Task: estimate the PBEsol ΔSCF on r2SCAN+rVV10 geometries result for an N atom (in C6H19GaN3; bonded to 2 C and Ga; accepting an H bond from O) of reacted Ga(NMe2)3 (turned into C6H19GaN3 (with H from the slab, on O)) on (101)-oriented α-cristobalite SiO₂ with a single-silanol surface concentration of 4.9 × 10¹⁴ cm⁻² (at a coverage of 0.61/nm²) (remark: not checked against measurements; other products may be lower).
Answer: core-level N 1s binding-energy shift (relative to N bonded to 2 C and Ga in gaseous Ga(NMe2)3) 0.81 eV